Ti (titanium) (P6_3/mmc), triangular 15-atom Ti islands on the (0001) surface, one monolayer in height, in registry with no stacking fault, not reconstructed, 6×6 periodic cell, perimeter of type A steps (square microfacets) for one and type B steps (triangular microfacets) for the other | RPBE on rescaled PBEsol geometries (remark: not checked against measurements; includes the corners and the periodic images) | excess energy of the island bounded by A steps over that bounded by B steps 10.0 meV | [E(A-step island) − E(B-step island)]/(perimeter in atomic spacings) 0.6 meV